DFT (r2SCAN) gives GaNSc₂Ti (P4/mmm, No. 123) an electronic DOS at the Fermi energy of 0.40 per eV per atom.

DFT (r2SCAN) gives Al₂Co₃Mn (P4/mmm, No. 123) an elastic constant C11 of 299 GPa, an elastic constant C12 of 131 GPa, an elastic constant C13 of 122 GPa, an elastic constant C33 of 310 GPa, an elastic constant C44 of 154 GPa and an elastic constant C66 of 157 GPa.

DFT (r2SCAN) predicts that Ca3Pd7Au2 (R-3m) has a product of resistivity and electron mean free path along the least favourable axis of 22.1 ×10⁻¹⁶ Ω m².

DFT (r2SCAN) predicts that Ag₂BaF₈ (I422, No. 97) has a volume of 18 Å³/atom.

DFT (r2SCAN) gives YZn3Al (I4mm) a product of resistivity and electron mean free path along the least favourable axis of 13.2 ×10⁻¹⁶ Ω m².

DFT (r2SCAN) gives CuNaSe (P4/nmm, No. 129) an effective mass of electrons of 0.13 m₀.

r²SCAN+rVV10 gives CdI2-type I₂Mg (P3̄m1, No. 164) an elastic constant C11 of 50.8 GPa, an elastic constant C12 of 14.7 GPa, an elastic constant C13 of 6.4 GPa, an elastic constant C33 of 22.1 GPa, an elastic constant C44 of 5.5 GPa and an elastic constant C14 of -1.3 GPa.

hybrid DFT (HSE06) predicts that EuHPZn (P6₃mc, No. 186) has a theoretical band-gap energy of 0.2 eV.

DFT (r2SCAN) gives Au₂Ti₃V₃ (R32, No. 155) an E_form of -0.3 eV atom⁻¹.

DFT (r2SCAN) predicts that AlAu₂Ca (Pnma, No. 62) has an imaginary part of the interband dielectric function at 0.5 eV of 52, an imaginary part of the interband dielectric function at 0.75 eV of 56, an imaginary part of the interband dielectric function at 1 eV of 44, an imaginary part of the interband dielectric function at 1.25 eV of 28, an imaginary part of the interband dielectric function at 1.5 eV of 24 and an imaginary part of the interband dielectric function at 2 eV of 17.

r²SCAN+rVV10 predicts that Cs8Ir3O8 (C2/m) has a volume of 27 Å³/atom.

DFT (r2SCAN) gives AgS₃SnY (Pnma, No. 62) an electric field gradient Vzz at Ag of -4.42 ×10²¹ V/m², an EFG asymmetry (Ag) of 0.32, an electric field gradient Vzz at Y of 1.87 ×10²¹ V/m², an EFG asymmetry (Y) of 0.33, an electric field gradient Vzz at Sn of -8.92 ×10²¹ V/m² and an EFG asymmetry (Sn) of 0.03.

DFT (r2SCAN) gives AlTa₃V₈ (P3m1, No. 156) a product of resistivity and electron mean free path along the least favourable axis of 36.3 ×10⁻¹⁶ Ω m².

DFT (r2SCAN) gives GeMg₅Ni₆ (Immm, No. 71) an electric field gradient Vzz at Ge of -1.82 ×10²¹ V/m², an EFG asymmetry (Ge) of 0.67, a Ge NQCC (absolute value) of 8.61 MHz and a max. NQR freq. (Ge) of 1.38 MHz.

r²SCAN+rVV10 predicts that Rb2LiUSe4 (P2/m) has a b-axis electron effective mass of 3.5 m₀ and a me* along a of 21 m₀.

DFT (r2SCAN) gives GaPdPtSc (F4̄3m, No. 216) an abs. cross section per particle volume (small sphere in water, 400–700 nm) of 25 μm²/μm³ and an abs. cross section per particle volume (small sphere in water, 700–1350 nm) of 5.7 μm²/μm³.